First-principles data

VMn (Pm-3m) was studied in DFT (r2SCAN), where its unscreened plasma energy of free electrons equals 4.74 eV, its lowest plasmon equals 12.65 eV, its sunlight absorbed by an opaque piece equals 46 %, its daylight through a 10 nm film equals 25 % and its mean interband ε2 from 800 to 2500 nm equals 24.
NpBi₃Tl₃S₈ (R-3m) was studied in r2SCAN+rVV10, where its sizes of spin moments (with spin-orbit coupling, Np) equals 2.80 μB.
Within DFT (r2SCAN), U2Ti3Si4 (P21/c) is found to have a states at the Fermi level of 0.81 per eV per atom.
PaKRb₂Se₄ (P2/m) was studied in r2SCAN+rVV10, where its distance to the next valence band equals 0.25 eV.